With CCSD(T)//ωB97X-D3(BJ), we obtain for gaseous (CF3)2CO (name: hexafluoroacetone) an IP_vert of 12.06 eV, an adiabatic ionization potential of 11.41 eV and an AEA of 1.29 eV.
With PBEsol on rescaled r²SCAN geometries, we obtain for an additional H atom in a-Ta4N5 (averaged over supercells, no ZPE correction) (remark: not checked against measurements; for H in metallic glasses such barriers are mostly above the measured ones; a learned potential made the glass) a permeation activation energy (per atom, referenced to gas-phase H2) of 1.17 eV and a diffusivity activation energy (Ea) of 1.69 eV.
Calculations on the RhF6* → RhF5* + F* step on the Si-terminated RhSi(011) slab (MnP prototype, axes b < a < c) with harmonic transition-state theory on optB88-vdW//rev-vdW-DF2 (remark: the same calculation in rev-vdW-DF2 missed its lab check on barriers; it probably has a faster way to split) yield a log10 of the forward rate constant in s⁻¹ at 200 °C of 10.9, a log10 of the forward rate constant in s⁻¹ at 300 °C of 11.3, a log10 of the forward rate constant in s⁻¹ at 400 °C of 11.5, a log10 of the site-normalized backward rate constant in s⁻¹ at unit coverages, 300 °C of -12.6 and a log10 of the reactive sticking coefficient at 300 °C of 0.0.
With r2SCAN, we obtain for an O atom (bonded to 2 In and 1 Ga; 3.94 Å from the defect) at interstitial H (charge -1; as H on metal; nearest metals Zn at 1.8 Å, Zn at 2.0 Å, Ga at 2.0 Å, Ga at 2.8 Å and Zn at 3.1 Å) in non-crystalline InGaZnO4 formed by cooling at 3 kelvin per picosecond (remark: such values missed their lab check; a learned potential made the glass; usually not the lowest form at this charge) a ¹⁷O QCC (C_Q) of 4.87 MHz and an asymmetry parameter of the nuclear quadrupole interaction of 0.59.
Calculations on HCHO on unpassivated, bare Ir(111) (coverage 0.98 × 10¹⁴ cm⁻², molecular state) with RPBE (remark: the same calculation in r2SCAN+rVV10 missed its lab check; at best metastable, as a reacted form is lower in r2SCAN+rVV10) yield an adsorption energy E_ads (negative = exothermic) of -0.20 eV.
With HSE06 on r²SCAN geometries, we obtain for a Ga atom (bonded to 5 O; 3.00 Å from the defect) at interstitial H (charge +1; as a hydroxyl; nearest metals Zn at 2.6 Å, In at 2.6 Å, In at 2.8 Å, Zn at 2.8 Å and Ga at 3.0 Å) in amorphous phase of In-Ga-Zn-O with 1:1:2 cation stoichiometry (remark: such values missed their lab check; a learned potential made the glass) a NQCC C_Q for Ga-71 of -11.0 MHz.
With scalar-relativistic r²SCAN, we obtain for the isolated neutral He–W diatomic system (lowest-lying electronic state obtained) a highest occupied orbital eigenvalue εH at 0.1 Å of -5.08 eV, a highest occupied orbital eigenvalue εH at 0.125 Å of -5.15 eV, a highest occupied orbital eigenvalue εH at 0.15 Å of -5.13 eV, a highest occupied orbital eigenvalue εH at 0.2 Å of -5.12 eV, a highest occupied orbital eigenvalue εH at 0.25 Å of -5.16 eV and a highest occupied orbital eigenvalue εH at 0.3 Å of -5.21 eV.
With r2SCAN, we obtain for C substituting for Si at the coincidence interface of tetragonal WSi2(110) with Si-terminated 3C-SiC(111) (one solute atom per 0.71 nm², with SiC strained -1.7% and -2.5% to fit a 4:9 surface-cell match at 0.2° rotation) (remark: this method missed its lab check; an idealized interface, with no sites tried inside the SiC; a lower, rearranged form isn't counted; may not be fully relaxed; includes a transfer of charge that parted faces wouldn't have) a solute-induced change in the work of separation per solute atom in the Rice-Wang model, solute on the SiC side after fracture (negative = embrittling) of 0.05 eV and a ΔW_sep/A, solute on the SiC fracture surface of 0.01 J/m².
Calculations on F on O's site next to a vacancy of Al in alpha-Al2O3 in R-3c (charge 0, spin 1, about C1 symmetry, nucleus: O with 4 Al at 1.86 to 2.07 Å, 2.29 Å from the atom with the most spin) with HSE06 yield an isotropic ¹⁷O hyperfine constant A_iso of -17.2 MHz, a ¹⁷O dipolar hyperfine coupling T (A∥ = a_iso + 2T) of -12.3 MHz, an oxygen-17 quadrupole coupling constant (QCC) of 3.42 MHz, a nuclear quadrupole coupling asymmetry η of 0.73, a local spin population from Voronoi analysis of 0.141 electrons and an atomic s spin population ρs (PAW sphere) of 0.005 electrons.
Calculations on the band of the bend of OH bonded to three Zn (the lower in wavenumber of 2 such; one mode per cell) at the reacting site before the step O-H* + MoO2Cl2 → O-MoO2Cl* + HCl on hydroxylated wurtzite ZnO(0001) slab carrying 5.6 bridging OH groups per square nanometer (slab model with a cell area of 1.1 nm²) with PBEsol (remark: such values missed their lab check in r2SCAN+rVV10; the slab has an unscreened polarization field; less sure, as it couples to atoms that were held) yield a harmonic vibrational frequency of 415 1/cm.
With ωB97M-V//ωB97X-D3(BJ), we obtain for gaseous MoMeCl3⁻ (quartet, anion of: trichloro(methyl)molybdenum) (remark: the doublet is spin-contaminated, so the true gap may differ much) an Eel(doublet) − Eel(quartet) of 0.52 eV.
Calculations on the reaction Ru(dmbd)(CO)3 → RuC9H10O3(NH2)* (in which the surface's Si-N bond parts, with what it took from the surface in brackets; Ru(dmbd)(CO)3 = tricarbonyl(2,3-dimethylbutadiene)ruthenium) on amorphous Si3N4 surface with 4.3 NH2 nm⁻² and 4.3 NH nm⁻² (A = 1.16 nm², P = 10 Pa) with transition-state theory on ωB97M-V//r²SCAN+rVV10 (remark: r2SCAN+rVV10 missed its lab check on sticking probabilities; its edge-sharing tetrahedra may be unusually reactive; one patch of a glass that a learned potential made; the product can fall back, so it assumes a further step that takes 1 s; the slab has a lower form; with estimated vibrations) yield a base-10 logarithm of the per-site net rate in s⁻¹ at 150 °C, assuming no competing reactions of -17.0, a base-10 logarithm of the per-site net rate in s⁻¹ at 250 °C, assuming no competing reactions of -14.3, a base-10 logarithm of the per-site net rate in s⁻¹ at 350 °C, assuming no competing reactions of -12.8 and a base-10 logarithm of the per-site net rate in s⁻¹ at 450 °C, assuming no competing reactions of -12.9.